crystal  space group  system  experimental value  functional  remark  result
InLaMgSr  F-43m  -  -  HSE06  doubtful: it includes the strain energy of another functional's geometry  E_form -0.35 eV per atom
BaEu4Y  P4/mmm  -  -  PBEsol  -  E_form 0.04 eV per atom
GeSi3V2  Amm2  using the W2GeSi3 cell parameters  -  MS-PBEl  -  density of states within about 0.2 eV of the Fermi energy 0.438 states/eV per atom
CN5V6  P-3m1  -  -  HSE06  -  lowest zone-center optical phonon frequency (negative if imaginary) 110.5 cm-1
B8MgTa3  P6/mmm  -  -  PBEsol  -  average volume per atom 9.2 Å³ per atom
GePbSn8  P4/m  -  -  LDA  doubtful: it includes the strain energy of another functional's geometry  mixing energy relative to Sn4Pb and Sn4Ge in the I4/m structure 7.464 meV per atom
CsInS2  I-4m2  -  -  PBEsol  -  arithmetic mean of the Voigt and Reuss shear moduli 18.87 GPa; modulus of elasticity (Hill average) 47.88 GPa; elastic constant C11 76.27 GPa; elastic constant C12 8.46 GPa; elastic constant C13 21.53 GPa
chalcopyrite GeMgP2  -  -  GeMgP2 (sphalerite, F-43m): band gap 2.0 eV  DD-RSH-CAM  -  theoretical electronic band gap 2.19 eV
Al4AsP2Sb  I-4  -  -  r²SCAN  doubtful  electron effective mass 0.29 m_0
YAgOTe  R-3m  -  -  evGW0@r2SCAN  -  theoretical minimum direct band gap 1.041 eV
PtMo2S3Se3  P3m1  -  -  rVV10  without LO-TO splitting  highest-frequency Γ mode without LO–TO splitting 329 cm-1
hcp Ni  P63/mmc  +1.5% shear strain between [1-100] and [11-20]  -  CHGNet 0.3.0 (machine-learned potential)  -  ΔE vs. the undeformed cell 0.576 meV per atom; τ 1.195 GPa
ScZr3  P4/mmm  -  -  PBEsol  -  direction-averaged ρλ 9.357 10⁻¹⁶ Ω m²; resistivity–mean free path product in the basal plane 8.581 10⁻¹⁶ Ω m²; ρλ along the c-axis 11.42 10⁻¹⁶ Ω m²; Hill-averaged Poisson ratio 0.337; longitudinal wave velocity of the polycrystalline aggregate 4.558 km/s; vt (polycrystal) 2.261 km/s
CsScSeTe  R3m  -  -  PBEsol  -  K0 36 GPa
Sc6TeS12  R-3  -  -  PBEsol  -  density of states within about 0.4 eV of the Fermi energy 0.192 states/eV per atom
GeSi4Sn3  Cm  -  -  HSE06  doubtful  theoretical electronic band gap 0.30 eV